We ran PET-OMAD-S (machine-learned potential) on monoclinic In₃NPAs (Cm, monoclinic) (uniaxially strained by -0.8% along [001]) and found that its energy difference ΔE with respect to the unstrained lattice is 0.268 meV per atom and its longitudinal stress in uniaxial tension (+) or compression (−) is -0.457 GPa.
We ran DFT-PBEsol on orthorhombic CuBiTeSe (Pmc2₁, orthorhombic) ((100) plane strained biaxially by +3%) and found that its energy difference ΔE with respect to the unstrained lattice is 7.399 meV per atom and its average in-plane stress (tensile positive) is 1.414 GPa.
We ran PET-MAD-S 1.6 (machine-learned potential) on monoclinic SrTaNb₂C₆ (Cm, monoclinic) ((010) plane strained biaxially by -1.2%) and found that its energy difference ΔE with respect to the unstrained lattice is 2.749 meV per atom and its average in-plane stress (tensile positive) is -3.039 GPa.
We ran CHGNet 0.3.0 (machine-learned potential) on monoclinic ordered Hf₀.₅Zr₀.₅N (C2/m, monoclinic) (uniaxially strained by -3.6% along [010]) and found that its energy difference ΔE with respect to the unstrained lattice is 6.221 meV per atom and its longitudinal stress in uniaxial tension (+) or compression (−) is -4.645 GPa.
We ran MEAM (force field) on rock-salt TiN (Fm-3m) (-3% biaxial strain in the (001) plane) and found that its energy difference ΔE with respect to the unstrained lattice is 41.64 meV per atom and its average in-plane stress (tensile positive) is -25.09 GPa.
We ran GFN1-xTB (tight binding) on orthorhombic ordered Sn₀.₅Ge₀.₂₅Si₀.₂₅ (Pmm2, orthorhombic) ((100) plane strained biaxially by +0.75%) and found that its energy difference ΔE with respect to the unstrained lattice is 1.050 meV per atom and its average in-plane stress (tensile positive) is 0.682 GPa.
We ran PET-MAD-S 1.6 (machine-learned potential) on zinc-blende CdTe (F-43m) (-1.5% uniaxial strain along [111]) and found that its energy difference ΔE with respect to the unstrained lattice is 1.026 meV per atom and its longitudinal stress in uniaxial tension (+) or compression (−) is -0.638 GPa.
We ran SevenNet-l3i5 (machine-learned potential) on Ti4TaGa4Al (C2/m) (-2% uniaxial strain along [001]) and found that its energy difference ΔE with respect to the unstrained lattice is 1.341 meV per atom and its longitudinal stress in uniaxial tension (+) or compression (−) is -1.375 GPa.
We ran DFT-PBEsol on MnFe2Ni3 (P2/m) (-2.25% biaxial strain in the (001) plane) (remark: doubtful) and found that its energy difference ΔE with respect to the unstrained lattice is 15.51 meV per atom.
We ran GFN1-xTB (tight binding) on Ge7Si3 (R3m) (-1.6% biaxial strain in the (10-10) plane) and found that its energy difference ΔE with respect to the unstrained lattice is 5.369 meV per atom and its average in-plane stress (tensile positive) is -2.306 GPa.
We ran SevenNet-l3i5 (machine-learned potential) on CuAu-ordered GaAlN2 (P-4m2) (-1.5% biaxial strain in the (110) plane) and found that its energy difference ΔE with respect to the unstrained lattice is 3.850 meV per atom and its average in-plane stress (tensile positive) is -3.755 GPa.
We ran DFT-PBEsol on monoclinic LaP₅ (P2₁/m, monoclinic) ((001) biaxial strain, ε∥ = +1.5%, ε⊥ = 0) (remark: doubtful: this method may have relaxed the cell to another structure than the given one) and found that its energy difference ΔE with respect to the unstrained lattice is 4.434 meV per atom and its average in-plane stress (tensile positive) is 2.341 GPa.
When rhombohedral Mg₄Zn₃O₇ (R-3m, rhombohedral) (uniaxially strained by +3% along [1-100]) is calculated with SevenNet-0 (machine-learned potential), the energy difference ΔE with respect to the unstrained lattice is 5.090 meV per atom and the longitudinal stress in uniaxial tension (+) or compression (−) is 5.439 GPa.
When monoclinic Pt₃Zn₃Sn₂ (Pm, monoclinic) (sheared by +1.2% between the [010] and [100] axes) is calculated with PET-OMat-S (machine-learned potential), the energy difference ΔE with respect to the unstrained lattice is 0.413 meV per atom and the τ is 0.586 GPa.
When FeSbO4 (F222) (+2.4% biaxial strain in the (100) plane, other dimensions held) is calculated with CHGNet 0.3.0 (machine-learned potential), the energy difference ΔE with respect to the unstrained lattice is 11.17 meV per atom and the average in-plane stress (tensile positive) is 5.889 GPa.
When cristobalite-like GeSe2 (I-42d) (-2.4% uniaxial strain along [100]) is calculated with DFT-HSE06 (remark: doubtful: it includes the strain energy of another functional's geometry), the energy difference ΔE with respect to the unstrained lattice is 3.859 meV per atom.
When h-BN (P6₃/mmc, hexagonal) ((0001) plane strained biaxially by -0.75%) is calculated with rev-vdW-DF2, the energy difference ΔE with respect to the unstrained lattice is 3.607 meV per atom and the average in-plane stress (tensile positive) is -8.428 GPa.
We ran DFT-r2SCAN on trigonal MgZn₂O₃ (P3m1, trigonal) ((0001) plane strained biaxially by +1.5%) and found that its energy difference ΔE with respect to the unstrained lattice is 3.334 meV per atom and its average in-plane stress (tensile positive) is 2.988 GPa.
When monoclinic Mg₂Zn₂SeTe₃ (Pm, monoclinic) ((001) plane strained biaxially by +1%) is calculated with MACE-MPA-0 (machine-learned potential), the energy difference ΔE with respect to the unstrained lattice is 1.490 meV per atom and the average in-plane stress (tensile positive) is 0.773 GPa.
When Si3Ge2Sn (P3m1) (+2% uniaxial strain along [1-100], other dimensions held) is calculated with GFN1-xTB (tight binding), the energy difference ΔE with respect to the unstrained lattice is 3.407 meV per atom and the longitudinal stress in uniaxial tension (+) or compression (−) is 2.257 GPa.
We ran DFT-PBE on ZnO (ε = +1% along [11-20], all other strain components zero) and found that its energy difference ΔE with respect to the unstrained lattice is 0.703 meV per atom and its longitudinal stress in uniaxial tension (+) or compression (−) is 1.867 GPa.
We ran DFT-PBEsol on orthorhombic Ca₂ZnO₃ (Immm, orthorhombic) ((001) plane strained biaxially by +3.6%) and found that its energy difference ΔE with respect to the unstrained lattice is 24.77 meV per atom and its average in-plane stress (tensile positive) is 8.532 GPa.
We ran PET-OMat-S (machine-learned potential) on cubic Sr₂ZrTiO₆ (Fm-3m, cubic) (uniaxially strained by +2% along [111]) and found that its energy difference ΔE with respect to the unstrained lattice is 3.378 meV per atom and its longitudinal stress in uniaxial tension (+) or compression (−) is 3.992 GPa.
When GeSi2O6 (C2) (+1.5% biaxial strain in the (001) plane, other dimensions held) is calculated with rigid-ion Morse (force field), the energy difference ΔE with respect to the unstrained lattice is 1.381 meV per atom and the average in-plane stress (tensile positive) is 1.053 GPa.
We ran SevenNet-l3i5 (machine-learned potential) on tetragonal NaLaVO₄ (I4mm, tetragonal) (sheared by +1.8% between the [001] and [100] axes) and found that its energy difference ΔE with respect to the unstrained lattice is 0.620 meV per atom and its τ is 0.842 GPa.
When trigonal TaNbMo₂Co₈ (P3m1, trigonal) (uniaxially strained by +1% along [1-100]) is calculated with DFT-r2SCAN (remark: doubtful), the energy difference ΔE with respect to the unstrained lattice is 0.825 meV per atom and the longitudinal stress in uniaxial tension (+) or compression (−) is 2.071 GPa.
We ran DFT-PBEsol on monoclinic ordered Cd₀.₅Zn₀.₅O (Cm, monoclinic) (sheared by +2.25% between the [010] and [100] axes) and found that its energy difference ΔE with respect to the unstrained lattice is 0.420 meV per atom and its τ is 0.500 GPa.
We ran DFT-PBEsol on zinc-blende CuCl (F-43m, cubic) (ε = +2% along [001], all other strain components zero) and found that its energy difference ΔE with respect to the unstrained lattice is 1.301 meV per atom and its longitudinal stress in uniaxial tension (+) or compression (−) is 1.371 GPa.
When rhombohedral perovskite CsGeCl₃ ((0001) plane strained biaxially by -0.75%) is calculated with WC, the energy difference ΔE with respect to the unstrained lattice is 0.570 meV per atom and the average in-plane stress (tensile positive) is -0.251 GPa.
We ran PET-OMAD-S (machine-learned potential) on monoclinic SnSi₅C₆ (Cm, monoclinic) ((001) biaxial strain, ε∥ = +2.4%, ε⊥ = 0) and found that its energy difference ΔE with respect to the unstrained lattice is 18.12 meV per atom and its average in-plane stress (tensile positive) is 10.28 GPa.
When monoclinic Na₆Sn₂S₇ (C2/c, monoclinic) ((100) biaxial strain, ε∥ = -2.25%, ε⊥ = 0) is calculated with PET-OMAD-S (machine-learned potential), the energy difference ΔE with respect to the unstrained lattice is 4.924 meV per atom and the average in-plane stress (tensile positive) is -1.545 GPa.
We ran PET-OMat-S (machine-learned potential) on hexagonal ordered Si₀.₅Ge₀.₅ (P-6m2, hexagonal) (uniaxially strained by +0.8% along [11-20]) and found that its energy difference ΔE with respect to the unstrained lattice is 0.487 meV per atom and its longitudinal stress in uniaxial tension (+) or compression (−) is 0.948 GPa.